## Sn3Si2C (Cm, monoclinic)
LDA results
remark: doubtful: it includes the strain energy of another functional's geometry
heat of formation: 0.39 eV per atom

## BaV3O8 (P2_1/m, monoclinic), Cl substitutional on O (Cl_O) (site 6 of 6), doped with 3.12% chlorine
HSE06 results
lattice parameter along the a axis: 7.490 Å
b-axis length: 5.580 Å
cell length c: 8.406 Å
average distance from the dopant site to its 2 nearest neighbors: 2.462 Å
ΔV/V (per-atom volumes): 3.153 %

## YLu3Si4 (Cm, monoclinic)
PBEsol results
near-Fermi-level density of states (DOS, window half-width ≈ 0.4 eV): 0.484 states/eV per atom
G_VRH: 72.01 GPa
Young's modulus (Voigt–Reuss–Hill average): 174.7 GPa
ω_max(Γ) of the simulation cell: 368.2 cm^-1
formation energy referenced to the Cmcm phases of YSi and LuSi: 6.303 meV per atom
Poisson's ratio (Hill): 0.213

## CaLa2O2 (I4/mmm), (101) surface, 12.0 Å film
SCAN+rVV10 results
work function Φ: 2.21 eV

## Ba2Sc2CuAgSe6 (Pm, monoclinic)
r2SCAN results
heat of formation: -1.70 eV per atom

## CsCl-type TmAu (Pm-3m), (110) surface, 7.5 Å film
PBEsol results
near-Fermi-level density of states (DOS, window half-width ≈ 0.2 eV): 4.804 states/eV per atom
spin polarization ratio near the Fermi energy: -86.79 %
highest spin moment of any atom: 1.323 μB

## CrFeCo2 (I-4m2, tetragonal)
PBEsol results
remark: doubtful; without LO-TO splitting
highest Γ-point phonon frequency: 262 cm^-1

## NaScTiSnO6 (R3, rhombohedral)
PBEsol results
average volume per atom: 11.5 Å3/atom

## CaGeSeO6 (P312, trigonal)
HSE06 results
average volume per atom: 11.6 Å3/atom

## cobaltite (cobalt sulfarsenide), (010) surface plane, film 11.0 angstroms in thickness
PBEsol results
E_vac − E_CBM: 4.66 eV

## CrNi5Cu2 (I4/mmm, tetragonal)
WC results
near-Fermi-level density of states (DOS, window half-width ≈ 0.4 eV): 1.217 states/eV per atom
spin polarization ratio near the Fermi energy: 20.58 %
highest spin moment of any atom: 1.387 μB

## GaAlS3 (Cmc21), neutral S vacancy (next to 3 Al and 1 Ga), 30-atom cell
r²SCAN+D3(BJ) results
mean outward displacement of first-shell atoms from the defect site: -0.113 Å
displacement d_max of the most displaced host atom: 0.974 Å

## Ga2SeTe2(010) (Cc, monoclinic), film 10.5 angstroms in thickness
r2SCAN results
surface energy γ: 0.49 J/m^2

## Sc5SbSe5, slab cut parallel to the (100) plane, film thickness ~12 Å, plane indexed on the ordered lattice, In replacing the outermost Sc atoms
HSE06 results
remark: doubtful: this k-mesh is coarse for a metal
work function Φ: 5.27 eV

## TbTiSi (P4/nmm, tetragonal)
MACE-MPA-0 (machine-learned potential) results
heat of formation: -0.67 eV per atom

## ScPtAgZn (F-43m, cubic)
MACE-MPA-0 (machine-learned potential) results
lowest optical phonon frequency at Γ (imaginary shown as negative): 72.56 cm^-1

## PtPd14Cu (Amm2), neutral O interstitial, 48-atom cell, from the pure elements
PBEsol results
formation enthalpy: 1.01 eV

## AlGaP2Te4Se4 (P1, triclinic)
vdW-DF3-opt1 results
remark: doubtful: it relaxed to a cell whose proportions differ from the given one's by over 8%
effective mass of electrons: 0.62 mₑ

## In4Ga3P6As (R3m, rhombohedral), B substitutional on Ga (B_Ga) (site 1 of 3), 1/9 substitution
r²SCAN+rVV10 results
substitutional energy: 2.10 eV

## In8TeS2Se5 (Pm, monoclinic)
r²SCAN+D3(BJ) results
effective mass of electrons: 0.13 mₑ

## Mg2Al2S2Se3, neutral missing Se atom (v_Se) (3-fold site) in a sheet, supercell size: 36 atoms
GAM results
E_vac − E_CBM: 4.22 eV

## TaCoNi(100) (I4mm, tetragonal), film 7.8 angstroms in thickness
r2SCAN results
remark: doubtful
work function Φ: 4.08 eV

## La2Pd2SiAs (P-6m2, hexagonal)
PET-OMAD-S (machine-learned potential) results
c44: 27.75 GPa
Poisson's ratio (Hill): 0.368
v_L (polycrystal): 4.093 km s⁻¹
v_t (polycrystal): 1.870 km s⁻¹
Debye characteristic temperature from elastic data: 225.1 K

## Ba8Au2P(100) (C2/m, monoclinic), film 13.2 angstroms in thickness
PBEsol results
work function Φ: 2.43 eV